First-principles data

| formula | case | functional | emission linewidth at 300 K for hole capture by the +3 charge state [eV] |
|---|---|---|---|
| ferroelectric LiTaO3 | niobium replacing lithium (Nb_Li) | DFT-HSE06 | 0.75 |